Compound	System	Theory	Remark	Initial-state Zn 1s binding energy relative to the average for zinc in the defect-free film [eV]	Zn 1s binding energy shift without final-state effects, relative to the same atom in the absence of the defect [eV]
amorphous InGaZnO4	Zn atom (neighbours O at 2.04, 2.07, 2.08 and 2.11 Å; H at 1.71 Å; nearest metal Zn at 2.66 Å; 1.71 Å from the defect) at interstitial H (charge -1; as H on metal; nearest metals Zn at 1.7 Å, In at 1.9 Å, Zn at 2.4 Å, In at 3.1 Å and Ga at 3.5 Å)	r²SCAN	not checked against measurements; a learned potential made the glass; usually not the lowest form at this charge; without the cell's charged background, about 0.2 eV higher per unit of positive charge; with the core hole its sign may differ	0.14	-0.32